Ra2AuInO4 [P4/mmm], +1.5% biaxial strain in the (110) plane by DFT-PBEsol => energy difference ΔE with respect to the unstrained lattice 4.581 meV atom⁻¹, mean in-plane normal stress in the tension-positive convention 2.536 GPa
Al4P2AsSb [Amm2], +1.5% biaxial strain in the (001) plane, other dimensions held by rSCAN => energy difference ΔE with respect to the unstrained lattice 5.318 meV atom⁻¹, mean in-plane normal stress in the tension-positive convention 2.424 GPa
Nb10CoRh [C2/m], -3% biaxial strain in the (100) plane by PET-OMat-S (machine-learned potential) => energy difference ΔE with respect to the unstrained lattice 24.09 meV atom⁻¹, mean in-plane normal stress in the tension-positive convention -7.821 GPa
RbMgAgTe2 [I-4m2], +1% uniaxial strain along [001] by SCAN => energy difference ΔE with respect to the unstrained lattice 0.249 meV atom⁻¹, uniaxial stress σ (positive in tension) 0.318 GPa
AlInP2 [I-42d], +1.5% biaxial strain in the (001) plane by DFT-r2SCAN => energy difference ΔE with respect to the unstrained lattice 3.572 meV atom⁻¹, mean in-plane normal stress in the tension-positive convention 1.638 GPa
Zn3Co6Si2Ge [Cmmm], +1% biaxial strain in the (001) plane by SevenNet-0 (machine-learned potential) => energy difference ΔE with respect to the unstrained lattice 1.103 meV atom⁻¹, mean in-plane normal stress in the tension-positive convention 1.553 GPa
MoNaCsCl6 [P312], +2.4% biaxial strain in the (0001) plane by MACE-MPA-0 (machine-learned potential) => energy difference ΔE with respect to the unstrained lattice 1.881 meV atom⁻¹, mean in-plane normal stress in the tension-positive convention 0.360 GPa
In2Sc3Y2N7 [R3m], -4.5% biaxial strain in the (0001) plane, other dimensions held by r²SCAN+D3(BJ) => energy difference ΔE with respect to the unstrained lattice 86.52 meV atom⁻¹, mean in-plane normal stress in the tension-positive convention -27.14 GPa
Al3AsSb2 [I-4m2], -2.4% biaxial strain in the (001) plane by DFT-PBEsol => energy difference ΔE with respect to the unstrained lattice 9.038 meV atom⁻¹, mean in-plane normal stress in the tension-positive convention -2.291 GPa
L12 AgPt3, +1.6% uniaxial strain along [001] by EAM (force field) => energy difference ΔE with respect to the unstrained lattice 1.504 meV atom⁻¹, uniaxial stress σ (positive in tension) 1.976 GPa
Cs2GeF2Cl4 [I4/mmm], +3% biaxial strain in the (001) plane, other dimensions held by SevenNet-l3i5 (machine-learned potential) => energy difference ΔE with respect to the unstrained lattice 2.396 meV atom⁻¹, mean in-plane normal stress in the tension-positive convention 0.394 GPa
Ba6S5Te [C2/m], +2.25% shear strain between [001] and [010] by DFT-r2SCAN => energy difference ΔE with respect to the unstrained lattice 1.323 meV atom⁻¹, shearing stress (τ) 0.540 GPa
PbAg2O2 [C2/c], +1.2% biaxial strain in the (010) plane by DFT-PBEsol => energy difference ΔE with respect to the unstrained lattice 1.310 meV atom⁻¹, mean in-plane normal stress in the tension-positive convention 1.024 GPa
Sc2AgAsSe2 [I-4m2], +3% uniaxial strain along [100] by revTPSS => energy difference ΔE with respect to the unstrained lattice 1.405 meV atom⁻¹, uniaxial stress σ (positive in tension) 0.470 GPa
SnCuLa3Se7 [P63], -4.5% uniaxial strain along [11-20] by r²SCAN+rVV10 => energy difference ΔE with respect to the unstrained lattice 10.34 meV atom⁻¹, uniaxial stress σ (positive in tension) -2.278 GPa
ZnGaInO4 [R3m], -4.5% uniaxial strain along [11-20] by optB88-vdW => energy difference ΔE with respect to the unstrained lattice 12.44 meV atom⁻¹, uniaxial stress σ (positive in tension) -7.373 GPa